Computed values

bcc elemental iron, (001) slab, 12.5 Å film; DFT (PBE); work function 3.41 eV; vs measured: work function = 4.68 eV (bcc, single crystal, (001) face)
Rb4F2BrCl (space group P4/m); DFT (PBE) (remark: doubtful); hole mass (harmonic mean over directions) 1.324 m_e
rock-salt InP (space group Fm-3m), (110) surface, 3.9 Å film; rev-vdW-DF2; density of states within about 0.2 eV of the Fermi level 0.322 states/eV per atom
1T-SSeSn, sheet, 4 layers; SCAN (remark: doubtful); electron affinity 6.04 eV
GeMg<sub>2</sub>P<sub>6</sub>Si<sub>2</sub>Zn (space group Cm, no. 8); SevenNet-l3i5 (machine-learned potential); energy of formation -0.24 eV/atom
Ga2AlP3 (space group P3m1), neutral P vacancy (next to 3 Al and 1 Ga), 24-atom cell; HSE06+D3(BJ); calculated widest gap near the Fermi level 0.890 eV; calculated gap between filled and empty levels 0.000 eV
A-type scandium(III) oxide, (0001) slab, 5.5 Å film; DFT (PBEsol); mean distance to the nearest neighbour 2.110 Å; distance between the film's outermost nuclei 4.052 Å; shortest distance between two atoms 2.044 Å
CaCdO<sub>6</sub>Sn<sub>2</sub> (space group R3, no. 146); DFT (r2SCAN); mean electron mass 0.28 m_e
HfN<sub>3</sub>Zr<sub>2</sub> (space group C2/m, no. 12); DFT (r2SCAN); calculated band gap 0.00 eV
Ge5SiN8 (space group Pm), In substituting for Ge (site 3 of 5), 20% In; BLYP+D3 (remark: doubtful: the moment doesn't fit the electron count, so bands are partly filled on this k-mesh); net spin moment of the cell 0.852 μB; largest spin moment on one atom 0.264 μB
ordered Sc<sub>0.6</sub>Al<sub>0.4</sub>N (space group C2/m, no. 12); DFT (PBEsol); hole mass (harmonic mean over directions) 0.419 m_e; shear modulus (Hill average) 159.2 GPa; Young's modulus (Hill average) 386.0 GPa; highest zone-centre vibration of the computed cell 678.0 cm⁻¹
zinc-blende aluminium phosphide (space group F-43m, no. 216), (110) slab, 3.9 Å film; TPSS (remark: doubtful: it includes the strain energy of another functional's geometry); surface energy 0.73 J/m2
Al<sub>2</sub>Ge<sub>2</sub>Y (space group P-3m1, no. 164), As<sub>Ge</sub>, 1 in 12; DFT (PBEsol); density of states within about 0.4 eV of the Fermi level 0.316 states/eV per atom
PtS<sub>4</sub>Sn (space group P2/m, no. 10), sheet, 2 layers; HSE06@PBE; calculated band gap 2.07 eV
1T-titanium(IV) selenide, sheet, 2 layers; r2SCAN+D3(BJ); density of states within about 0.2 eV of the Fermi level 0.233 states/eV per atom
niobium diarsenide (NbAs<sub>2</sub>) (space group I4/mmm, no. 139), (110) slab, 12.0 Å film; DFT (PBE); work function 4.26 eV